DFT results

MoTaV₄Zr₂Ge₄ in I4mm / HSE06 / enthalpy of formation -0.6 eV atom⁻¹
cubic TaTiW$_{2}$ in Fm$\bar{3}$m / SCAN (remark: doubtful: it includes the strain energy of another functional's geometry) / enthalpy of formation 0.0 eV atom⁻¹
orthorhombic V$_{2}$TiReS$_{8}$ in Pmm2 / rVV10 / enthalpy of formation -1.0 eV atom⁻¹
trigonal Co$_{2}$AgCu$_{2}$In in P3m1 / r2SCAN (remark: doubtful: it includes the strain energy of another functional's geometry) / enthalpy of formation 0.3 eV atom⁻¹
tetragonal Co$_{3}$Pb$_{2}$Al in I4/mmm / r2SCAN (remark: doubtful: it includes the strain energy of another functional's geometry) / enthalpy of formation 0.4 eV atom⁻¹
Sc3Zr2N4 in R-3m / HSE06 / enthalpy of formation -1.8 eV atom⁻¹
orthorhombic PbCd$_{4}$Se$_{5}$ in Imm2 / PET-MAD-S 1.6 (machine-learned potential) / enthalpy of formation -0.7 eV atom⁻¹
Mn3Pt in P-4m2 / MACE-MPA-0 (machine-learned potential) (remark: doubtful) / enthalpy of formation -0.2 eV atom⁻¹
trigonal Mg$_{2}$SiS$_{4}$ in P$\bar{3}$m1 / SCAN (remark: doubtful: it includes the strain energy of another functional's geometry) / enthalpy of formation -1.3 eV atom⁻¹
monoclinic Ge$_{2}$ZrSnO$_{6}$ in Pm / MS1 / enthalpy of formation -2.0 eV atom⁻¹
tetragonal xenon dibromide (XeBr$_{2}$) in I4/mmm / SG4 (remark: doubtful: it includes the strain energy of another functional's geometry) / enthalpy of formation 0.0 eV atom⁻¹
trigonal HfTi$_{2}$C$_{2}$ in P3m1 / RPA@r2SCAN (remark: doubtful: it includes the strain energy of another functional's geometry) / enthalpy of formation -0.7 eV atom⁻¹
tetragonal K$_{2}$Al$_{3}$ in I4/mmm / PET-OMat-S (machine-learned potential) / enthalpy of formation 0.0 eV atom⁻¹
tetragonal Rb$_{2}$TlCl$_{5}$ in I4mm / PBEsol / enthalpy of formation -1.4 eV atom⁻¹
hexagonal PdZn$_{2}$Al in P6$_{3}$/mmc / optB86b-vdW / enthalpy of formation -0.4 eV atom⁻¹
hexagonal GdZnGa in P6$_{3}$/mmc / r2SCAN / enthalpy of formation -0.6 eV atom⁻¹
tetragonal Pu$_{3}$Pb in P4mm / PBEsol (remark: doubtful) / enthalpy of formation -0.3 eV atom⁻¹
tetragonal AgScTe$_{2}$ in I$\bar{4}$2d / PBEsol / enthalpy of formation -0.6 eV atom⁻¹
orthorhombic Hf$_{2}$Mn$_{2}$Zn in Immm / vdW-DF-cx / enthalpy of formation -0.1 eV atom⁻¹
orthorhombic Ta$_{2}$PdPtGe$_{2}$ in Pmc2$_{1}$ / PBEsol / enthalpy of formation -0.5 eV atom⁻¹
monoclinic Zr$_{4}$Te$_{5}$S in C2/m / PET-OMAD-S (machine-learned potential) / enthalpy of formation -1.1 eV atom⁻¹
orthorhombic Ba$_{2}$IrCuGa$_{4}$ in Amm2 / PET-MAD-S 1.6 (machine-learned potential) / enthalpy of formation -0.5 eV atom⁻¹
trigonal In$_{2}$Ga$_{2}$P$_{3}$As in P3m1 / PET-OMAD-S (machine-learned potential) / enthalpy of formation -0.2 eV atom⁻¹
tetragonal HZO (HfZrO$_{4}$) in I4$_{1}$/a / MS2 / enthalpy of formation -3.7 eV atom⁻¹